Ti2PdAl3 (space group R-3m), same cell size and shape as Zr2PdAl3 by HSE12s -> calculated bandgap energy 0.00 eV
Cu2CdSiS4 (space group Pmn21), -0.75% uniaxial strain along [010] by SevenNet-0 (machine-learned potential) -> elastic strain energy 0.199 meV/atom, uniaxial stress σ (positive in tension) -0.438 GPa
ordered GaSi0.75Ge0.25Te (space group Cm) by HSE -> calculated bandgap energy 1.10 eV
ordered AuSn0.5Ge0.5Br3 (space group R-3) by MACE-MPA-0+D3(BJ) (machine-learned potential) (remark: without LO-TO splitting) -> highest-frequency Γ mode without LO–TO splitting 158 cm⁻¹
La2OSeF2 (space group R-3m) by r²SCAN -> volume per atom 18.5 A^3/atom
BaMg2AuZn (space group I4mm) by r²SCAN -> basal-plane resistivity due to electron-phonon scattering at 300 K 23.37 μΩ·cm, phonon contribution to the c-axis resistivity at 300 K 28.92 μΩ·cm, λ 0.529, mean free path of electrons at 300 K 5.988 nm
ordered ZrS1.5Te0.5 (space group P3m1), same cell size and shape as Sn2S3Te by rVV10 -> average distance from each atom to its closest neighbor 2.656 Å, mean Zr-site bond distance (CN = 6) 2.689 Å
ordered Hf0.5Ti0.5SeTe (space group P-3m1), uniaxially strained by +0.5% along [11-20] by r²SCAN+D3(BJ) -> lattice parameter a 3.752 Å, length of lattice vector c 12.73 Å, theoretical density 6.824 g cm⁻³, average distance from each atom to its closest neighbor 2.719 Å, shortest Hf–neighbor distance in the first coordination shell 2.842 Å, maximum first-shell Hf–neighbour separation r_max 2.845 Å
SrPbS2O8 (space group P-3m1) by GGA-PBEsol -> ΔHf -1.87 eV/atom
LiSr2NSe (space group P4/mmm) by MS2 -> lowest photon energy hν with α ≥ 10 μm⁻¹ 2.400 eV, reflectance R at λ = 589 nm 22.91 %, n at 589 nm 2.808, extinction coefficient at 589 nm 0.260, n at 193 nm 2.008, extinction coefficient at 193 nm 1.386
BeCdSe2 (space group Cm) by GGA-PBEsol -> polycrystalline shear wave velocity 2.288 km/s, elastic Debye temperature θD 272.6 K
Sr5Mg (space group P-62m), same cell size and shape as Ca5Mg by HSE -> calculated bandgap energy 0.00 eV